DFT results

crystal, case, method, remark, result
"TiN (100), bare", "reaction RuCpEt(CO)2 → Ru(C5H5)Et(CO)* + CO* (RuCpEt(CO)2 = dicarbonyl(cyclopentadienyl)(ethyl)ruthenium) at a full inhibitor layer of bis(dimethylamino)dimethylsilane (bound by SiMe2(NMe2)2 → SiC4H12N* + C2H6N*; 1.1 per nm²), less one molecule per cell,, slab cell with a surface area of 1.78 nm²", r²SCAN+rVV10, an unconfirmed saddle; other bonds change too, reacting Ru-C distance at the transition state 2.44 Å; reacting C-Ti distance at the transition state 2.07 Å
a-HfO2 (6.7 OH/nm²), "tetrakis(dimethylamido)hafnium adsorbed on a full inhibitor layer of 1-octanethiol (bound by OctSH + OH* → C8H17S* + H2O; 4.2 per nm²), less one molecule per cell,, slab cell with a surface area of 1.19 nm²", transition-state theory on HSE06-D3(BJ)//r²SCAN+rVV10, not checked against measurements; one patch of a glass that a learned potential made; with estimated vibrations, log10 of the rate constant of molecular desorption in s⁻¹ (150 °C) 11.3; log10 of the rate constant of molecular desorption in s⁻¹ (250 °C) 12.8
clean Ru(0001) surface, "tricarbonyl(trimethylenemethane)ruthenium adsorbed on a full inhibitor layer of benzenethiol (bound by PhSH → C6H5S* + ½ H2; 1.9 per nm²), less one molecule per cell,, 1.57 nm² periodic slab, gas held at 10 Pa", transition-state theory on optB88-vdW//r²SCAN+rVV10, not checked against measurements; with estimated vibrations, "log10 of the equilibrium fractional coverage by the intact molecule, ignoring reactions (250 °C) 0.0"
bare W(110), "reaction [C6H5O]* + MoCl5 → Cl* + [C6H5O]MoCl4* at a full inhibitor layer of phenol (bound by phenol → C6H5O* + ½ H2; 2.7 per nm²), 1.48 nm² cell, gas at 10 Pa", transition-state theory on rev-vdW-DF2//r²SCAN+rVV10, not checked against measurements; with estimated vibrations, log10 of the rate constant of the reaction from the adsorbed state in s⁻¹ (400 °C) 12.6; log10 of the reverse rate constant in s⁻¹ (400 °C) 1.3; log10 of the reaction probability per collision (400 °C) 0.0
"methylated a-SiO2 representing SiOCH, with surface densities of 2.8 nm⁻² for Si-CH3 and 1.4 nm⁻² for OH", "reaction O-[C3H9Si]* + Al(iBu)3 → O-Al(iBu)2* + [C3H9Si]iBu (Al(iBu)3 = triisobutylaluminium) at a full inhibitor layer of (dimethylamino)trimethylsilane (bound by SiMe3(NMe2) + H* → SiC3H9* + C2H7N; 0.7 per nm²), 1.45 nm² periodic slab, gas held at 10 Pa", transition-state theory on HSE06-D3(BJ)//r²SCAN+rVV10, not checked against measurements; one patch of a glass that a learned potential made; the slab may have a lower form; with estimated vibrations, log10 of the rate constant of the reaction from the adsorbed state in s⁻¹ (250 °C) -6.9